| Crystal | Space group | Case | Theory | Remark | Result |
|---|---|---|---|---|---|
| alpha-tin(II) oxide | P4/nmm | N_O center, defect charge of -1 | r2SCAN | such values missed their lab check, which had only other elements | initial-state contribution to the Sn 3d XPS binding-energy shift from the pristine crystal, averaged over 4 atoms 2.2 Å from the defect centre -0.42 eV; initial-state contribution to the Sn 3d XPS binding-energy shift from the pristine crystal, averaged over 3 atoms 4.2 Å from the defect centre -0.10 eV |
| amorphous mixed oxide of indium, gallium and zinc in the atomic proportions 1:1:2 | - | O atom (neighbours Zn at 1.88 Å (which has 4 O), Zn at 2.02 Å (3 O), Zn at 2.05 Å (4 O), In at 2.24 Å (5 O); 2.55 Å from the defect) at interstitial H (charge 0; as H on metal; nearest metals Zn at 1.6 Å, Zn at 2.1 Å, Zn at 2.8 Å, Zn at 3.2 Å and In at 3.3 Å) | LAK on r²SCAN geometries | a learned potential made the glass; the structure isn't a minimum in HSE06; this form is never the stable one in HSE06 | ¹⁷O a_iso -50.0 MHz; smallest-magnitude ¹⁷O A-tensor principal component -26.8 MHz; ¹⁷O hyperfine coupling A_yy (intermediate-magnitude principal value) -27.3 MHz; principal ¹⁷O hyperfine coupling constant of largest magnitude -96.0 MHz |
| single Cu adatom at a B-type step on Cu(111) with Mn in every other edge site | - | - | transition-state theory on PBEsol | the same calculation in r2SCAN+rVV10 missed its lab check on barriers; the added element's arrangement is assumed; the prefactor is assumed, and may be tenfold off; only a scale, as the barrier is under 3 kT | k_ex,down per path (T = 250 °C) 1.6e+11 s⁻¹; k_ex,down per path (T = 400 °C) 2.8e+11 s⁻¹ |
| gas-phase reaction Cr(CO)5(NCMe) → Cr(CO)5 + MeCN | - | NCMe: acetonitrile | CCSD(T)//PBE0-D3(BJ) | the program warned about an electronic state | bond dissociation enthalpy (BDE) at 298 K 133.4 kJ/mol |
| c-diindium trioxide | - | As_In center, In(S6) site, q = +2, without phonon-carrier scattering, n_def = 1e20 cm⁻³, T = 300 K, RTA | r²SCAN + T-matrix and Boltzmann transport | this method missed its lab check on dopants that give free carriers; the defect's scattering is probably a little low | cut-off frequency below which phonon modes account for 50% of the lattice heat conduction 1.5 THz; phonon MFP Λ at κ_cum/κ_L = 50% 130 nm |
| the reaction BCl2* → BCl* + Cl* on Rh(211) | - | - | harmonic transition-state theory on r²SCAN+rVV10//rev-vdW-DF2 | the same calculation in rev-vdW-DF2 missed its lab check on barriers; the slab's lower magnetic state isn't used | 200 °C forward rate constant, log10(k/s⁻¹) 12.6; 300 °C forward rate constant, log10(k/s⁻¹) 12.6; 400 °C forward rate constant, log10(k/s⁻¹) 12.6; log₁₀(k_−1/s⁻¹), reverse step, per site with θ = 1 for each reacting adsorbate, T = 300 °C 0.5 |
| amorphous In-Ga-Zn oxide (In:Ga:Zn = 1:4:1) | - | O atom (bonded to 4 Ga; 3.57 Å from the defect) at interstitial H (charge -1; as a hydroxyl; nearest metals Ga at 2.4 Å, Ga at 2.4 Å, Ga at 2.4 Å, Ga at 2.5 Å and Ga at 2.8 Å) | r2SCAN | not checked against measurements; a learned potential made the glass; it may ionize in a larger cell; metals trap two of the electrons, and in HSE06 such forms are almost never as stable as charge +1; without the cell's charged background, about 0.2 eV higher per unit of positive charge; with the core hole its sign may differ | initial-state O 1s binding energy relative to the average for oxygen in the defect-free film 0.00 eV; initial-state ΔBE(O 1s) vs. the same atom without the defect -0.41 eV |
| a-InGaZnO4 at a low density of 5.53 g/cm³ | - | In atom (bonded to 5 O; 2.78 Å from the defect) at interstitial H (charge -1; as a hydroxyl; nearest metals Ga at 2.4 Å, In at 2.8 Å, In at 2.8 Å, Ga at 2.9 Å and Zn at 2.9 Å) | r2SCAN | such values missed their lab check, which had only other elements; a learned potential made the glass; it may ionize in a larger cell; metals trap two of the electrons, and in HSE06 such forms are almost never as stable as charge +1; includes a lasting rearrangement of the glass | ¹¹⁵In nuclear quadrupole coupling constant (C_Q) -269 MHz; asymmetry η_Q of the quadrupole coupling tensor 0.70 |
| cubic LuAl2 | Fd-3m | Al_Lu center | PBEsol + defect scattering theory | not checked against measurements | specific residual resistivity (dilute limit) 21.7 μΩ cm per at.% |
| amorphous GaZnO_x (Ga/Zn = 2/1) | - | O atom (bonded to 2 Ga and 2 Zn; to 2 Ga and 1 Zn without the defect; 2.49 Å from the defect) at an O vacancy (charge 0; the missing O was bonded to 2 Ga and 2 Zn; nearest metals Ga at 1.4 Å, Ga at 1.6 Å, Zn at 2.1 Å, Zn at 2.6 Å and Ga at 3.4 Å) | r2SCAN | such values missed their lab check; a learned potential made the glass; the sign means little, as η is near 1 | C_Q (e²qQ/h) of ¹⁷O 4.12 MHz; asymmetry η_Q of the quadrupole coupling tensor 0.91 |
| amorphous SiO2 with 4.1 OH per nm² | - | reaction Ru(dmbd)(CO)3 → Ru(dmbd)(CO)2* + CO (Ru(dmbd)(CO)3 = tricarbonyl(2,3-dimethylbutadiene)ruthenium) at a full inhibitor layer of butylphosphonic acid (bound by BuPO3H2 + OH* → PC4H10O3* + H2O; 3.4 per nm²), less one molecule per cell,, 1.45 nm² cell, gas at 10 Pa | transition-state theory on r²SCAN+rVV10 | not checked against measurements; from a constrained structure, not a true saddle; one patch of a glass that a learned potential made; the constraint may raise the top; the slab has a lower form; the true top may be higher; with estimated vibrations | log10(ν / s⁻¹) of the reaction out of the adsorbed state at 250 °C 13.7; log10 of the rate constant from the adsorbed state in s⁻¹ at 250 °C -14.3 |
| bare NiAl (110) substrate | - | Si atom (in H7NSi3; bonded to 2 H and N, and to Ni of the surface) of reacted trisilylamine (split into H7NSi3 (on Al and Ni) and 2 × H (on Ni)), surface coverage 1.08 nm⁻² | r²SCAN on r²SCAN+rVV10 geometries | other products may be lower | ground-state q_Bader(Si) 1.93 e; Q_Bader of Si (final state, incl. core-hole charge) 1.17 e; Bader electron gain ΔN of the adsorbate in response to core ionization (overestimates the transferred charge) 1.03 |
| diamond cubic Si | Fd-3m | vacancy of Si next to interstitial H, net spin 0 μB at charge +1 and 1 μB at charge 0 | HSE06 | such values missed their lab check | PL FWHM (0 K, electron capture, initial charge +1) 0.12 eV |
| gaseous InCl2(OH2)⁺ | - | singlet, cation of: aquadichloroindium | ωB97X-D3(BJ) | - | Hirshfeld charge on In 0.87 e; Hirshfeld partial charge on each chlorine atom -0.09 e; Hirshfeld charge on the aqua ligand 0.30 e |
| gaseous BHF2⁺ | - | doublet, much stretched, cation of: difluoroborane | ωB97X-D3(BJ) | DFT may falsely share the charge between the ion's pieces | B-H internuclear distance 1.616 Å; d_min(B–F) 1.255 Å |
| initially bare Si0.5Ge0.5(100), with buckled dimers (p(2×2)), after adsorbing 9.8 F per nm² | - | 1.23 nm² cell | rev-vdW-DF2//r²SCAN+rVV10 | a rebuilt layer, which a real surface needn't reach; one random arrangement of the alloy; r2SCAN+rVV10 missed its lab check on level shifts | change in vacuum level on surface modification, aligned to the potential in the slab interior 0.96 eV |
| m-hafnium(IV) oxide | - | H_i-V_Hf pair, most stable geometry for each charge state | HSE06 | not checked against measurements | formation energy change ΔE_form at the VBM for defect charge -1 and a -1.5% hydrostatic change in cell volume 33 meV; formation energy change ΔE_form at the VBM for defect charge -1 and a +1.5% hydrostatic change in cell volume -12 meV; change in defect formation energy at -2% biaxial strain in the (001) plane for charge state -1, with the Fermi level at the VBM 26 meV; change in defect formation energy at +2% biaxial strain in the (001) plane for charge state -1, with the Fermi level at the VBM -169 meV; ΔE^f (q = -1, E_F = E_v, σ ∥ [100], ε = +1%) -65 meV |
| amorphous In-Zn oxide (In:Zn = 2:1) | - | O atom (bonded to 4 In; 2.69 Å from the defect) at an O vacancy (charge +2; the missing O was bonded to 3 In; nearest metals In at 2.1 Å, In at 2.6 Å, In at 3.4 Å, In at 3.5 Å and In at 3.5 Å) | r2SCAN | such values missed their lab check; a learned potential made the glass | C_Q (e²qQ/h) of ¹⁷O -3.88 MHz; asymmetry η_Q of the quadrupole coupling tensor 0.71 |
| reaction MoCp2Cl2* + B* → MoCp2Cl* + BCl* on Mo(110) | - | - | optB88-vdW//rev-vdW-DF2 | this method puts whole depositions too far uphill | energy change of the surface reaction, each species adsorbed on its own -2.42 eV |
| cubic gold dialuminide (AuAl2) | Fm-3m | Au_i center, lowest-energy non-dumbbell interstitial found, in an open site | PBEsol + dilute-defect thermodynamics with r²SCAN vibrations | not checked against measurements | base-10 logarithm of the equilibrium number of defects per lattice site at 400 °C in the stoichiometric compound -9.7; log10 of the equilibrium defect site fraction (per lattice site) at 400 °C, 0.2 at.% Al excess -14.2; log10 of the equilibrium defect site fraction (per lattice site) at 400 °C, 0.2 at.% Au excess -5.2 |
| bare RuAl (110) substrate | - | surface Al atom (bonded to 6 Ru and 4 Al, and to Si of the adsorbate; 0.1 Å above the adsorbate-free surface's top heavy atom) beside intact adsorbed SiI4, surface coverage 1.00 nm⁻² | RPBE ΔSCF on r²SCAN+rVV10 geometries | its lab check passed, but had no case like this; at best metastable, as a reacted form is lower | Al 2p3/2 BE shift from the substrate signal 0.29 eV |
| zinc-blende ZnS | F-43m | O_i center, in the lowest-lying minimum on its diffusion path | HSE06 | not checked against measurements | defect relaxation volume for q = 0 12.0 Å3 |
| a-Al2O3 | - | one Kr atom, most stable site in a single supercell, center 2.48 Å from the nearest unperturbed host atom, shortest guest–host distance d(Kr–O) = 2.71 Å | PBE0-D3(BJ) on r²SCAN+rVV10 geometries | not checked against measurements; a learned potential made the glass | solution energy (relative to the free gas, negative if bound) 1.12 eV |
| β-Si3N4(0001) with 6.0 NH2 and 6.0 NH per nm², after replacing 4.0 NH2 per nm² by Cl | - | 1.50 nm² cell | r²SCAN+rVV10 | - | change in vacuum level on surface modification, aligned to the potential in the slab interior 1.58 eV |
| an isolated pair of neutral Cr and Ga atoms | - | lowest electronic state found, positive if the Ga end is positive | scalar-relativistic r²SCAN | - | dipole moment with the atoms 0.25 Å apart -1.67 D; dipole moment with the atoms 0.3 Å apart -0.71 D; dipole moment with the atoms 0.35 Å apart -2.22 D; dipole moment with the atoms 0.4 Å apart -3.17 D; dipole moment with the atoms 0.45 Å apart -3.52 D; dipole moment with the atoms 0.5 Å apart -2.94 D |
| an O vacancy near the interface of amorphous HfO2 on amorphous SiO2 | - | 5.4 Å into the amorphous SiO2 from interface 1, total charge 0, reaction: Si-Si + H2 → Si-H + H-Si | r²SCAN+rVV10 | one path at one site in one model; the products have a lower arrangement; not checked against measurements | energy of the reaction-path end point relative to the neutral site and H2 at infinite separation 1.44 eV |
| F atom loss from gas-phase RhF2(OH)⁻ to give RhF(OH)⁻ | - | - | ωB97M-V//ωB97X-D3(BJ) | not checked against measurements | dissociation energy D_0 3.87 eV |
| hydrogen interstitial (H_i) in a-In-Ga-Zn-O with In:Ga:Zn = 2:1:3 | - | 162-atom cell, configuration 6 | r²SCAN + transition-state theory | a learned potential made the glass; not checked against measurements | H/D diffusivity ratio, D_H/D_D, at 100 °C 1.9; H/D diffusivity ratio, D_H/D_D, at 200 °C 1.8; H/D diffusivity ratio, D_H/D_D, at 300 °C 1.8; H/D diffusivity ratio, D_H/D_D, at 400 °C 1.7 |
| aqueous cleavage of the Si-N bond of Si(OSi(OH)3)(OH)2-NHSiH3 (a cluster model of nitride with silica on it) by water (helped by H3PO4) | - | 3 additional explicit H₂O, etchant at 1 mol L⁻¹, alternative pathway (associative) rather than the lowest found | ωB97M-V/C-PCM//B3LYP-D4 | this method missed its lab check; ωB97M-V's Si-N barriers are far below those from measured etch rates | ΔG‡ at 25 °C (maximum rise in G from the reactants or any prior minimum) 39.0 kJ/mol |
| bare Ru(0001) | - | reaction C4H7O* + H2O → butanal + OH* at a full inhibitor layer of butanal (bound by butanal → C4H7O* + ½ H2; 3.8 per nm²), 1.57 nm² cell | optB88-vdW//r²SCAN+rVV10 | r2SCAN+rVV10 missed its lab check on layers' densities and losses; includes a rearrangement of the surface | ΔE‡ (from the adsorbed state) 0.55 eV |
| θ-TaN(0001), with a full layer of NH in the places of the next N | - | reaction N-H* + HfCl4 → N-HfCl3* + HCl, in-plane cell area 0.89 nm², pressure of the gas 10 Pa | transition-state theory on optB88-vdW//r²SCAN+rVV10 | r2SCAN+rVV10 missed its lab check on sticking probabilities; its electronic state is in doubt | log₁₀ of the net reaction rate per surface site (s⁻¹) at 150 °C, side reactions ignored 4.2; log₁₀ of the net reaction rate per surface site (s⁻¹) at 250 °C, side reactions ignored 4.1; log₁₀ of the net reaction rate per surface site (s⁻¹) at 350 °C, side reactions ignored 4.1; log₁₀ of the net reaction rate per surface site (s⁻¹) at 450 °C, side reactions ignored 4.0 |
| aqueous conversion of [Hf(C2H3O2)(OH)(H2O)4]²⁺ (pentagonal bipyramidal, singlet, ligand bound by 2 carboxyl O) to [Hf(C2H3O2)(OH)(H2O)5]²⁺ (dodecahedral, singlet, ligand bound by 2 carboxyl O) | - | balanced by liquid water; ligand, in any protonation state: acetate | ωB97M-V/SMD//B3LYP-D4 with 12 explicit outer waters and a learned potential's vibrations | not checked against measurements; unsure by about 10 kJ/mol | ΔG°(25 °C) 2.0 kJ/mol |